Relaxed structures from a DFT study of C on Si's site near the interface of Al2O3 on 4H-SiC(0001)

They can include metastable forms and reference structures, such as a clean host or a free molecule. Learned potentials proposed many of the starting structures, and made any amorphous part.

A periodic cell (Al100C151H8O162Si149, charge +1, net moment 1 μB), relaxed in HSE06:
570
Lattice="10.6706 11.0892 0 -11.5242 11.0892 0 0.2194 0.2714 24.2736" pbc="T T T"
C -7.334 15.239 0.032
C -3.373 11.893 0.129
C 7.73 11.886 0.123
C -0.755 3.11 0.203
C -3.777 3.76 0.204
C 4.69 5.454 0.206
C -4.617 6.657 0.221
C 0.381 8.29 0.171
C -5.533 9.605 0.188
C 5.532 9.627 0.207
C -1.225 14.196 0.235
C -4.248 14.853 0.222
C 3.852 15.54 0.184
C -0.017 19.3 0.205
C 0.033 0.086 0.28
C 2.161 2.282 0.336
C 1.346 5.32 0.29
C -7.677 7.506 0.28
C -2.466 8.936 0.268
C -8.54 10.444 0.272
C -0.413 11.217 0.304
C -6.359 12.537 0.32
C 4.734 12.638 0.334
C -2.864 20.02 0.275
C -1.633 6.01 0.404
C 2.548 10.599 0.358
C 1.762 13.476 0.382
C 0.851 16.345 0.372
C -2.062 17.074 0.442
C -4.999 17.828 0.454
Si 1.676 7.136 0.745
Si -2.488 2.538 0.783
Si -6.362 6.196 0.778
Si -4.227 8.399 0.806
Si -5.05 11.32 0.813
Si 6.034 11.38 0.821
Si -2.94 13.622 0.798
Si -5.925 14.275 0.84
Si 5.184 14.385 0.85
Si 0.431 1.827 0.88
Si 2.581 4.006 0.939
Si -3.362 5.461 0.896
Si 6.906 8.474 0.866
Si -7.196 9.198 0.912
Si 3.847 9.308 0.871
Si -10.249 9.893 0.89
Si 0.832 9.97 0.92
Si -2.127 10.701 0.874
Si 8.99 10.692 0.863
Si 0.01 12.963 0.888
Si 1.261 18.116 0.869
Si -0.371 4.786 1.018
Si -1.218 7.736 0.976
Si -8.056 12.132 0.968
Si 3.045 12.251 1.025
Si 2.201 15.179 1.008
Si -3.764 16.542 0.959
Si -1.625 18.798 1.003
C 5.233 6.228 1.127
Si -0.819 15.842 1.071
C 4.869 6.268 2.644
C -2.489 2.537 2.714
C -6.359 6.235 2.713
C 1.807 7.014 2.653
C -4.193 8.443 2.721
C 3.882 9.194 2.728
C -5.057 11.384 2.729
C 6.043 11.405 2.73
C -2.926 13.619 2.729
C -5.923 14.366 2.735
C 0.493 1.817 2.769
C 2.634 4.04 2.782
C -0.358 4.765 2.846
C -3.355 5.485 2.779
C -1.204 7.725 2.826
C 6.926 8.492 2.759
C -7.212 9.208 2.783
C -10.19 9.932 2.779
C 0.906 9.948 2.792
C -2.082 10.679 2.766
C 9.029 10.69 2.76
C -8.057 12.148 2.813
C 0.061 12.91 2.782
C 5.183 14.379 2.753
C -3.756 16.557 2.827
C 1.322 18.068 2.777
C 3.046 12.178 2.854
C 2.194 15.131 2.855
C -0.797 15.841 2.898
C -1.641 18.808 2.854
Si 3.11 5.786 3.302
Si -1.221 1.322 3.395
Si 0.925 3.53 3.432
Si -2.086 4.253 3.414
Si -5.071 5.013 3.391
Si 0.092 6.5 3.405
Si -2.93 7.214 3.403
Si -5.912 7.955 3.366
Si 5.216 7.985 3.362
Si -8.914 8.7 3.418
Si 2.19 8.715 3.393
Si -0.803 9.457 3.423
Si -3.784 10.166 3.386
Si 7.33 10.2 3.403
Si -6.756 10.914 3.411
Si 4.343 10.927 3.399
Si -9.77 11.654 3.413
Si 1.326 11.673 3.43
Si -1.657 12.402 3.4
Si -4.63 13.118 3.363
Si 6.471 13.14 3.365
Si -7.609 13.882 3.409
Si -5.462 16.079 3.399
Si 2.622 16.864 3.423
Si -3.354 18.308 3.427
Si -1.225 20.543 3.428
Si 3.494 13.906 3.452
Si 0.491 14.614 3.471
Si -2.507 15.322 3.455
Si -0.363 17.579 3.472
C 3.076 5.762 5.224
C -1.219 1.317 5.291
C 0.928 3.524 5.305
C -2.075 4.259 5.299
C -5.067 5.011 5.287
C 0.087 6.488 5.288
C -2.927 7.219 5.29
C -5.915 7.958 5.273
C 5.187 7.967 5.26
C -8.906 8.697 5.309
C 2.199 8.7 5.28
C -0.793 9.45 5.302
C -3.782 10.169 5.28
C 7.321 10.187 5.292
C -6.767 10.915 5.295
C 4.332 10.913 5.285
C -9.76 11.654 5.299
C 1.337 11.659 5.31
C -1.648 12.4 5.296
C -4.636 13.126 5.269
C 6.463 13.136 5.271
C -7.615 13.876 5.292
C 3.485 13.885 5.327
C 0.495 14.609 5.344
C -2.503 15.338 5.333
C -5.488 16.089 5.286
C 2.623 16.845 5.315
C -0.363 17.572 5.345
C -3.359 18.311 5.312
C -1.222 20.54 5.312
Si 0.491 1.798 5.925
Si -2.508 2.538 5.921
Si 2.638 4.032 5.898
Si -0.36 4.758 5.917
Si -3.357 5.497 5.917
Si -6.34 6.242 5.929
Si 4.766 6.242 5.901
Si 1.789 6.973 5.906
Si -1.215 7.718 5.909
Si -4.211 8.449 5.915
Si 6.889 8.461 5.92
Si -7.194 9.189 5.924
Si 3.907 9.191 5.914
Si -10.183 9.929 5.934
Si 0.916 9.929 5.923
Si -2.081 10.674 5.918
Si 9.023 10.683 5.927
Si -5.06 11.401 5.91
Si 6.039 11.411 5.914
Si -8.049 12.147 5.915
Si 3.05 12.151 5.923
Si 0.058 12.885 5.942
Si -2.938 13.618 5.932
Si -5.904 14.365 5.912
Si 5.196 14.376 5.925
Si 2.201 15.117 5.949
Si -3.782 16.583 5.931
Si -1.65 18.811 5.939
Si -0.794 15.842 5.957
Si 1.343 18.066 5.956
C 0.492 1.792 7.807
C 2.631 4.023 7.789
C -0.366 4.751 7.8
C -3.351 5.498 7.798
C 4.758 6.238 7.79
C 1.778 6.958 7.794
C -1.218 7.714 7.784
C -4.215 8.447 7.799
C 6.879 8.455 7.803
C -7.198 9.189 7.817
C 3.899 9.19 7.805
C 0.922 9.916 7.802
C -2.08 10.671 7.798
C 9.017 10.677 7.808
C -5.067 11.398 7.793
C 6.025 11.403 7.797
C -8.049 12.147 7.796
C 3.048 12.148 7.805
C 0.064 12.878 7.821
C -2.943 13.618 7.816
C 8.153 13.624 7.808
C -5.902 14.369 7.797
C 5.195 14.374 7.81
C 2.198 15.108 7.832
C -0.796 15.839 7.835
C -3.778 16.589 7.808
C 4.33 17.326 7.816
C 1.341 18.054 7.838
C -1.651 18.81 7.812
C 0.491 21.009 7.816
Si -0.804 3.017 8.421
Si 1.342 5.236 8.437
Si -1.646 5.996 8.429
Si -4.628 6.722 8.449
Si 3.476 7.463 8.436
Si 0.489 8.185 8.427
Si -2.507 8.941 8.424
Si 8.585 8.947 8.44
Si -8.478 10.428 8.45
Si 2.621 10.427 8.443
Si -0.363 11.143 8.427
Si -3.373 11.889 8.437
Si 7.721 11.895 8.437
Si -6.338 12.641 8.415
Si 4.758 12.645 8.427
Si -9.319 13.383 8.427
Si 1.775 13.379 8.449
Si -1.231 14.104 8.438
Si -7.185 15.6 8.421
Si 3.91 15.6 8.448
Si -5.057 17.814 8.444
Si -0.79 22.238 8.436
Si -5.488 9.677 8.453
Si 5.603 9.68 8.456
Si -4.201 14.878 8.453
Si 6.895 14.881 8.456
Si 0.91 16.328 8.474
Si -2.076 17.089 8.453
Si 3.048 18.555 8.46
Si 0.054 19.284 8.459
C -0.822 2.994 10.298
C 1.334 5.212 10.345
C -1.633 6.007 10.3
C -4.624 6.716 10.329
C 3.461 7.455 10.332
C 0.493 8.169 10.318
C -2.513 8.945 10.299
C 8.574 8.948 10.315
C 2.617 10.435 10.345
C -0.359 11.126 10.307
C -3.393 11.881 10.331
C 7.693 11.882 10.333
C -6.339 12.651 10.284
C 4.753 12.653 10.299
C -9.316 13.383 10.335
C -1.244 14.085 10.314
C -7.186 15.589 10.315
C 3.909 15.59 10.344
C -2.064 17.101 10.325
C -5.057 17.807 10.324
C -0.79 22.219 10.32
C -5.497 9.672 10.355
C 5.588 9.669 10.361
C -8.482 10.437 10.354
C 1.778 13.381 10.358
C -4.19 14.896 10.368
C 6.9 14.897 10.373
C 0.903 16.306 10.381
C 3.036 18.549 10.355
C 0.057 19.269 10.352
Si 0.484 1.778 10.889
Si 2.636 4.014 10.926
Si -0.406 4.729 10.928
Si 4.768 6.232 10.927
Si 1.759 6.928 10.944
Si -1.23 7.728 10.935
Si 3.88 9.177 10.948
Si 0.915 9.886 10.933
Si -2.086 10.661 10.893
Si 9.002 10.665 10.901
Si -8.028 12.167 10.944
Si 0.054 12.859 10.897
Si -2.955 13.601 10.896
Si 8.135 13.601 10.893
Si -5.891 14.365 10.904
Si 5.2 14.365 10.93
Si 4.346 17.325 10.946
Si -3.306 5.555 11.023
Si -4.212 8.433 10.984
Si 6.873 8.432 10.992
Si -7.204 9.185 10.952
Si -5.108 11.4 10.97
Si 5.978 11.396 10.98
Si 3.065 12.163 10.954
Si 2.206 15.104 10.954
Si -0.839 15.82 10.956
Si -3.742 16.646 11.03
Si 1.33 18.027 10.97
Si -1.668 18.823 10.965
Si 0.487 20.983 10.965
H 0.518 1.742 12.363
H 4.736 6.203 12.416
H 0.072 12.81 12.373
H 4.325 17.3 12.435
O -0.535 4.634 12.508
O -2 10.726 12.529
O 9.062 10.725 12.537
O -0.978 15.725 12.537
O 2.797 4.017 12.606
O -3.105 5.722 12.648
O 1.84 6.876 12.604
O -1.342 7.895 12.587
O -4.171 8.301 12.581
O 6.895 8.297 12.589
O -7.294 9.291 12.595
O 3.751 9.267 12.602
O 0.897 9.679 12.572
O -5.324 11.483 12.607
O 5.75 11.453 12.616
O 3.199 12.245 12.634
O -7.884 12.258 12.623
O -3.06 13.524 12.561
O 8.013 13.527 12.559
O -5.894 14.282 12.576
O 5.184 14.268 12.606
O 2.361 15.102 12.639
O 1.394 17.981 12.628
O -1.798 18.989 12.619
O 0.466 20.782 12.612
O -3.567 16.823 12.655
Al -2.978 7.419 13.531
Al -6.839 10.845 13.465
Al 4.237 10.84 13.485
Al -7.467 13.995 13.521
Al -1.735 4.033 13.642
Al 2.025 8.471 13.637
Al 3.6 13.97 13.563
Al -3.453 18.493 13.553
Al -0.929 9.421 13.651
Al -4.614 13.397 13.719
Al 6.466 13.41 13.747
Al -2.154 15.114 13.687
Al 1.543 19.541 13.689
Al -1.418 20.497 13.701
Al -1.948 12.093 13.764
Al 9.116 12.096 13.762
Al 2.555 5.379 13.926
Al 2.114 16.448 13.969
O -0.77 2.565 14.135
O -1.185 13.653 14.182
O -0.618 11.078 14.427
O 10.42 11.066 14.444
O -3.368 3.74 14.577
O -2.386 8.886 14.597
O -8.4 10.06 14.599
O 2.719 10.109 14.608
O -3.56 12.08 14.595
O 7.512 12.086 14.615
O -6.389 13.007 14.614
O -3.791 14.816 14.577
O -2.877 19.963 14.632
O 3.94 4.358 14.71
O 2.875 7.038 14.711
O 0.482 8.752 14.721
O 4.683 12.989 14.653
O 2.411 18.108 14.739
O 3.478 15.415 14.766
O 0.014 19.844 14.782
O 1.272 4.477 14.949
Al -10.053 10.943 14.866
Al 1.084 10.978 14.91
O -9.547 12.652 14.913
O 1.601 12.686 14.945
O -1.326 5.159 15.031
O 0.825 15.571 14.987
Al 0.698 2.725 15.07
O -5.974 10.468 15.14
Al 0.287 13.814 15.113
O -1.771 16.242 15.081
O -3.442 6.799 15.222
O 5.113 10.467 15.171
O -3.906 17.862 15.251
Al -3.108 5.116 15.68
Al -3.579 16.173 15.726
Al -4.421 11.164 15.774
Al 6.669 11.151 15.801
Al 0.138 5.416 15.958
Al -0.303 16.518 15.998
Al -7.303 9.565 16.051
Al 3.788 9.569 16.08
Al -2.94 8.364 16.2
Al -6.795 12.407 16.22
Al -3.412 19.418 16.235
Al 4.278 12.362 16.261
Al -7.092 15.423 16.398
Al 2.811 7.106 16.47
Al 0.352 8.568 16.512
Al 3.967 15.388 16.459
Al 2.381 18.195 16.496
O 0.932 6.842 16.567
O -10.561 10.589 16.634
O 0.509 17.935 16.62
Al -0.09 19.66 16.62
O -0.171 2.35 16.653
O 0.589 10.571 16.656
O -0.528 13.389 16.704
O -6.593 7.952 16.803
O 4.499 7.989 16.847
O 2.254 8.8 16.812
O -5.313 15.419 16.763
O 5.739 15.403 16.784
O -8.812 8.827 16.869
O -3.745 9.986 16.883
O 7.323 9.968 16.926
O -5.138 12.441 16.889
O 5.942 12.419 16.917
O -7.654 11.069 17.011
O -1.38 8.469 17.13
O 3.463 11.014 17.123
O -7.5 13.807 17.102
O 3.241 5.481 17.235
O 3.579 13.751 17.185
O -1.863 19.488 17.173
O -2.229 5.031 17.296
O -2.675 16.09 17.348
O 2.784 16.559 17.29
Al 0.199 0.88 17.542
O 0.336 4.664 17.629
Al -0.159 11.92 17.609
O -3.815 7.422 17.689
Al -4.692 14.002 17.71
Al 6.387 13.994 17.691
O -0.108 15.74 17.654
O -4.289 18.483 17.738
Al -1.084 3.538 17.76
Al -9.198 10.403 17.841
Al -1.494 14.585 17.778
Al 1.91 10.22 17.963
O -3.01 13.655 18.11
O 8.068 13.691 18.09
Al -5.485 7.736 18.175
Al 5.588 7.771 18.226
Al -2.494 6.428 18.343
O -9.713 12.137 18.346
Al 1.881 5.11 18.39
Al 1.425 16.182 18.441
Al -2.961 17.488 18.388
O 9.61 11.232 18.549
O 1.433 11.966 18.5
Al -8.271 13.138 18.542
O -1.448 11.158 18.567
Al 2.808 13.066 18.624
O 0.103 20.068 18.639
Al -4.022 10.279 18.663
Al 7.114 10.295 18.712
O 0.559 9.074 18.762
Al -1.241 9.067 18.946
O -5.591 9.437 18.859
O 5.566 9.427 18.999
Al -1.665 20.054 18.995
O 2.36 3.496 19.175
O 1.9 14.54 19.211
O -0.526 2.647 19.287
O 2.856 9.471 19.337
O -0.912 13.657 19.276
O -1.309 7.216 19.37
O -8.461 9.962 19.357
O -6.93 12.207 19.41
Al -2.382 12.489 19.421
Al 8.693 12.548 19.407
O -5.42 14.513 19.378
O 5.695 14.498 19.368
O -5.741 6.417 19.496
O -1.81 18.267 19.472
O 1.775 6.421 19.615
O 5.235 6.497 19.596
O -2.954 9.275 19.596
O 8.181 9.288 19.648
O -4.185 11.861 19.553
O 6.902 11.888 19.579
O 4.103 12.125 19.618
Al -6.835 10.406 19.655
O 1.226 17.471 19.696
O -2.978 5.474 19.758
Al 4.269 10.328 19.779
O -3.521 16.582 19.802
Al 1.335 19.45 19.821
Al -4.635 5.072 19.936
Al 1.622 8.319 20.034
Al -5.168 16.178 19.997
Al 0.983 2.84 20.116
Al 0.538 13.91 20.182
Al -5.615 13.039 20.421
Al 5.482 13.099 20.465
O -7.716 8.085 20.57
Al -1.65 6.304 20.891
Al -6.668 6.856 21.038
O -0.972 9.645 20.991
O -10.084 12.406 21.007
Al -2.249 17.366 20.991
O -1.343 20.728 21.014
Al 4.295 6.753 21.146
O 1.083 12.458 21.098
O 0.716 4.226 21.168
O -1.907 12.177 21.208
O 9.13 12.194 21.211
O 0.212 15.267 21.226
Al 1.61 5.894 21.418
Al -2.662 9.173 21.394
O -6.629 10.279 21.422
Al 1.027 16.898 21.442
O 3.451 5.225 21.527
O 2.808 7.649 21.472
Al 8.458 9.146 21.451
O 4.314 10.002 21.543
Al -0.334 11.282 21.505
Al 10.663 11.321 21.495
O 0.93 20.047 21.519
O 0.002 6.99 21.614
O 1.283 9.446 21.574
O -7.167 13.426 21.582
O 3.995 13.631 21.63
O 2.983 16.545 21.601
O -2.81 7.379 21.703
O -4.649 5.13 21.777
O -5.367 7.855 21.831
O -4.346 13.392 21.787
O 6.769 13.425 21.801
O -5.159 16.186 21.828
O -0.621 17.896 21.769
O -3.454 18.463 21.796
O -1.815 4.728 22.005
Al -8.09 9.257 22.025
O 7.167 10.32 21.969
O -3.889 10.351 21.964
O -2.343 15.768 22.029
O 5.442 7.758 22.098
Al -8.639 12.387 22.11
Al 2.549 12.549 22.158
Al 2.824 9.261 22.414
Al -3.273 12.005 22.385
Al 7.781 12.005 22.387
Al -3.416 3.964 22.509
Al -0.111 8.644 22.487
Al 5.699 9.523 22.543
Al -5.393 9.57 22.496
Al -7.656 14.907 22.513
Al -3.919 15.011 22.524
Al -0.483 19.594 22.522
Al -4.214 6.772 22.563
Al 3.52 15.164 22.628
Al -0.217 4.229 22.701
Al -0.735 15.353 22.758
Al -4.827 17.792 22.756
O -8.38 10.864 23.043
O 2.498 2.69 23.141
O -7.534 8.035 23.138
O -1.824 9.157 23.142
O 2.754 11.013 23.14
O -11.133 11.433 23.139
O -2.219 20.23 23.146
O 1.232 5.333 23.179
O -0.099 11.421 23.171
O 2.187 13.93 23.204
O 0.782 16.381 23.237
H -6.157 12.809 23.5
H 4.917 12.905 23.515
H -1.38 6.329 23.589
H -1.803 17.392 23.628
O 3.257 8.326 24.221
